quartz (SiO2) (space group P3_221, trigonal), defect pair of a tin dopant on a silicon site and a hydrogen interstitial defect, charge 0, spin 1/2, about C1 symmetry, nucleus: Sn with 3 O at 1.94 to 2.01 Å, part of the defect and with the most spin by PBEsol on HSE06 geometries (remark: the isotropic part lacks core polarization) → isotropic ¹¹⁹Sn hyperfine coupling a -13944 MHz, axial ¹¹⁹Sn hyperfine coupling b (A∥ = a + 2b) -226 MHz
a Si vacancy near the interface of SiO2 on Si(001) under 1.5% biaxial compression, 7.7 Å into the Si from interface 1, at a site bonded to 4 Si by DFT-HSE06 (remark: one site in one model; this method missed its lab check) → isotropic Si-29 hyperfine coupling of the atom with the most spin (charge state +1) -296.9 MHz
amorphous InGaZnO4 (cooled at 270 K/ps), Ga atom (with a share of the trapped electrons; neighbours O at 1.85, 1.92 and 1.95 Å; nearest metal In at 2.62 Å; 2.16 Å from the defect) at an O vacancy holding one H (charge -1; as H on metal; the missing O was bonded to 1 In, 1 Ga and 2 Zn; nearest metals Zn at 1.8 Å, In at 2.0 Å, Ga at 2.2 Å, Zn at 2.3 Å and In at 3.4 Å) by LAK ΔSCF on r2SCAN geometries (remark: not checked against measurements; a learned potential made the glass; it may ionize in a larger cell; metals trap two of the electrons, and in HSE06 such forms are almost never as stable as charge +1; includes a lasting rearrangement of the glass; without the cell's charged background, about 0.2 eV higher per unit of positive charge) → core-level Ga 2p binding-energy shift (relative to its element's mean in the defect-free film) -0.72 eV
bixbyite In2O3 (space group Ia-3), interstitial Ar by r2SCAN with HSE06 band edges (remark: the carriers may be the host's own; a lower state may be missing; a further charge may be stable) → only stable charge 0.00 e